First-principles data

BaRhAu2 [R-3m], in the unit cell of BaRhCu2 / r2SCAN / ρ0λ within the basal plane 10.57 10⁻¹⁶ Ω m² / bulk resistivity × MFP, c direction 33.95 10⁻¹⁶ Ω m²
Ta2ZrWC2 [P3m1] / PBEsol / ρ0λ within the basal plane 37.58 10⁻¹⁶ Ω m² / bulk resistivity × MFP, c direction 66.00 10⁻¹⁶ Ω m² / Poisson's ratio from the Hill-averaged bulk and shear moduli 0.278 / vL (polycrystal) 5.647 km s⁻¹ / S-wave velocity of the polycrystalline material 3.134 km s⁻¹ / elastic-constant Debye temperature TD 432.3 K
CaPdGaGe [R3m] / r2SCAN+D3(BJ)-ATM / ρ0λ within the basal plane 12.49 10⁻¹⁶ Ω m² / bulk resistivity × MFP, c direction 18.52 10⁻¹⁶ Ω m²
Ti2CuPtGa2 [P-6m2] / PBEsol / ρ0λ within the basal plane 21.13 10⁻¹⁶ Ω m² / bulk resistivity × MFP, c direction 4.402 10⁻¹⁶ Ω m² / Poisson's ratio from the Hill-averaged bulk and shear moduli 0.312 / vL (polycrystal) 5.151 km s⁻¹ / S-wave velocity of the polycrystalline material 2.690 km s⁻¹ / elastic-constant Debye temperature TD 367.0 K
AuAg [R-3m] / r2SCAN / ρ0λ within the basal plane 8.295 10⁻¹⁶ Ω m² / bulk resistivity × MFP, c direction 9.870 10⁻¹⁶ Ω m²
Hf2ZnGa [P4/mmm] / r2SCAN / ρ0λ within the basal plane 9.047 10⁻¹⁶ Ω m²
Ti3WRu2 [P4/mmm] / PBEsol / ρ0λ within the basal plane 7.783 10⁻¹⁶ Ω m² / bulk resistivity × MFP, c direction 12.24 10⁻¹⁶ Ω m² / Poisson's ratio from the Hill-averaged bulk and shear moduli 0.309 / vL (polycrystal) 5.947 km s⁻¹ / S-wave velocity of the polycrystalline material 3.129 km s⁻¹ / elastic-constant Debye temperature TD 426.2 K
Hf2Al [I4/mmm] / PBEsol / ρ0λ within the basal plane 12.51 10⁻¹⁶ Ω m² / bulk resistivity × MFP, c direction 36.05 10⁻¹⁶ Ω m²
WAl [P63/mmc], in the unit cell of TaAl / PBEsol / ρ0λ within the basal plane 8.249 10⁻¹⁶ Ω m² / bulk resistivity × MFP, c direction 7.379 10⁻¹⁶ Ω m²
SrRh3Zn2 [P6/mmm] / PBEsol / ρ0λ within the basal plane 14.14 10⁻¹⁶ Ω m² / bulk resistivity × MFP, c direction 12.70 10⁻¹⁶ Ω m² / Poisson's ratio from the Hill-averaged bulk and shear moduli 0.315 / vL (polycrystal) 4.908 km s⁻¹ / S-wave velocity of the polycrystalline material 2.550 km s⁻¹ / elastic-constant Debye temperature TD 330.1 K
elemental silver [Fm-3m], +1.5% (111) biaxial strain / LDA / ρ0λ within the basal plane 8.683 10⁻¹⁶ Ω m² / bulk resistivity × MFP, c direction 8.477 10⁻¹⁶ Ω m²
BaAuZn2Ga [I4mm] / PBEsol / ρ0λ within the basal plane 15.71 10⁻¹⁶ Ω m² / bulk resistivity × MFP, c direction 20.07 10⁻¹⁶ Ω m² / Poisson's ratio from the Hill-averaged bulk and shear moduli 0.393 / vL (polycrystal) 3.157 km s⁻¹ / S-wave velocity of the polycrystalline material 1.326 km s⁻¹ / elastic-constant Debye temperature TD 160.6 K
YScCu2 [P4/mmm] / r2SCAN+D3(BJ) / ρ0λ within the basal plane 10.27 10⁻¹⁶ Ω m² / bulk resistivity × MFP, c direction 14.34 10⁻¹⁶ Ω m²
BaRu [P63/mmc] / r2SCAN (remark: doubtful) / ρ0λ within the basal plane 46.17 10⁻¹⁶ Ω m²
rock-salt hafnium mononitride, +1.6% strain applied along the [111] axis / r2SCAN+SOC / ρ0λ within the basal plane 6.843 10⁻¹⁶ Ω m² / bulk resistivity × MFP, c direction 6.796 10⁻¹⁶ Ω m² / strain energy Es 2.778 meV/atom / uniaxial tensile stress (negative in compression) 4.923 GPa
Au3Pt [I4/mmm] / r2SCAN / ρ0λ within the basal plane 11.78 10⁻¹⁶ Ω m² / bulk resistivity × MFP, c direction 9.852 10⁻¹⁶ Ω m²
CaHfNbIr2 [I-4m2] / PBEsol / ρ0λ within the basal plane 19.69 10⁻¹⁶ Ω m² / bulk resistivity × MFP, c direction 17.13 10⁻¹⁶ Ω m² / Poisson's ratio from the Hill-averaged bulk and shear moduli 0.358 / vL (polycrystal) 4.338 km s⁻¹ / S-wave velocity of the polycrystalline material 2.039 km s⁻¹ / elastic-constant Debye temperature TD 248.3 K
LaIrGe [P-6m2] / PBEsol / ρ0λ within the basal plane 14.33 10⁻¹⁶ Ω m² / bulk resistivity × MFP, c direction 11.36 10⁻¹⁶ Ω m²
CaPdAuGa [R3m] / PBEsol (remark: doubtful: two programs disagree under PBEsol) / ρ0λ within the basal plane 8.453 10⁻¹⁶ Ω m² / bulk resistivity × MFP, c direction 21.33 10⁻¹⁶ Ω m²
MgVRh2 [P4/mmm] / r2SCAN / ρ0λ within the basal plane 8.840 10⁻¹⁶ Ω m² / bulk resistivity × MFP, c direction 6.408 10⁻¹⁶ Ω m²
Zr2CO [R-3m], +1% axial strain along [0001] at fixed cross-section / r2SCAN / ρ0λ within the basal plane 9.720 10⁻¹⁶ Ω m² / bulk resistivity × MFP, c direction 29.98 10⁻¹⁶ Ω m² / strain energy Es 1.304 meV/atom / uniaxial tensile stress (negative in compression) 3.267 GPa
Sc3Zn2Ga [P-3m1] / PBEsol / ρ0λ within the basal plane 12.94 10⁻¹⁶ Ω m² / bulk resistivity × MFP, c direction 13.76 10⁻¹⁶ Ω m² / Poisson's ratio from the Hill-averaged bulk and shear moduli 0.260 / vL (polycrystal) 5.410 km s⁻¹ / S-wave velocity of the polycrystalline material 3.083 km s⁻¹ / elastic-constant Debye temperature TD 389.1 K
scandium monoselenide [P-6m2] / rSCAN / ρ0λ within the basal plane 9.553 10⁻¹⁶ Ω m² / bulk resistivity × MFP, c direction 13.40 10⁻¹⁶ Ω m²
LaY4Ag [P4/mmm] / PBEsol / ρ0λ within the basal plane 12.59 10⁻¹⁶ Ω m² / bulk resistivity × MFP, c direction 20.98 10⁻¹⁶ Ω m² / Poisson's ratio from the Hill-averaged bulk and shear moduli 0.298 / vL (polycrystal) 3.553 km s⁻¹ / S-wave velocity of the polycrystalline material 1.907 km s⁻¹ / elastic-constant Debye temperature TD 206.2 K